Calculated properties

Al₃PAs₂ [Cmc2₁] by HSE06 -> formation energy from the elements -0.66 eV per atom
Ge2SnSiO8 [Imm2] by PBEsol -> Sn–neighbour distance averaged over the 6 closest atoms 2.020 Å
CaAgAuGeS₄ [C2] by r2SCAN -> mh* (harmonic average over directions) 0.498 m_e
Sc₂Ag₃ [I4/mmm] by MACE-MPA-0 (machine-learned potential) -> bulk modulus B0 83 GPa
NbS₂F₂ [P-1], free-standing 2D crystal, 2-layer slab by rVV10 -> ionisation energy 5.57 eV
CaGa₂Al₂ [P4/nmm], (100)-oriented surface, slab thickness = 4.3 Å by PBEsol -> E_surf 0.89 J m-2
Hf₃Ta₂S₂Se₈ [P1], point defect I(Se) (site 1 of 8), 1 in every 16 substituted by HSE06+D3(BJ) -> density of electronic states g(E) within roughly 0.4 eV on either side of the Fermi level 0.141 states/eV per atom
Sc₃ZrSn₂N₂ [P3m1], neutral point defect V(N) (next to 3 Sc and 3 Zr), 32-atom supercell, elemental reference states by HSE06 (remark: doubtful: it includes the strain energy of another functional's geometry) -> defect formation enthalpy ΔHf 4.45 eV